Computed values

Task: estimate the HSE06+D3 result for CS2 in P42/mnm.
Answer: volume per atom 31.0 Å³ per atom

Task: estimate the r²SCAN result for cubic TiAgZn2 in Fm-3m.
Answer: volume per atom 15.2 Å³ per atom

Q: What does r²SCAN give for tetragonal K2Na2PoS in P4/nmm?
A: The volume per atom is 31.3 Å³ per atom.

Q: What does PET-MAD-S 1.6 (machine-learned potential) give for NaLuRhSb in P-42m?
A: The volume per atom is 20.5 Å³ per atom.